We ran PBEsol on Ba<sub>3</sub>Sr<sub>2</sub>SnS<sub>6</sub> (C2) (remark: without LO-TO splitting) and found that its highest optical phonon frequency at Γ is 239 cm-1.
We ran r2SCAN on distrontium cuprate (Immm) (+2% uniaxial strain along [001], other dimensions held) (remark: without LO-TO splitting) and found that its highest optical phonon frequency at Γ is 520 cm-1.
When Hf<sub>2</sub>PdN (R-3m) is calculated with PBEsol (remark: without LO-TO splitting), the highest optical phonon frequency at Γ is 535 cm-1.
We ran r2SCAN on ordered Zn<sub>0.25</sub>Hg<sub>0.75</sub>Se (Amm2) (remark: without LO-TO splitting) and found that its highest optical phonon frequency at Γ is 193 cm-1.
When NbWS<sub>3</sub>Se (P3m1) is calculated with HSE06+D3(BJ) (remark: without LO-TO splitting), the highest optical phonon frequency at Γ is 445 cm-1.
We ran PBEsol on Cd4Zn3S5Te2 (R3m) (+1% biaxial strain in the (0001) plane) (remark: without LO-TO splitting) and found that its highest optical phonon frequency at Γ is 318 cm-1.
When Hf<sub>2</sub>Cr<sub>3</sub>Mn (R-3m) is calculated with PBEsol (remark: without LO-TO splitting), the highest optical phonon frequency at Γ is 362 cm-1.
When Pt4Pb (I4/m) is calculated with r2SCAN (remark: without LO-TO splitting), the highest optical phonon frequency at Γ is 145 cm-1.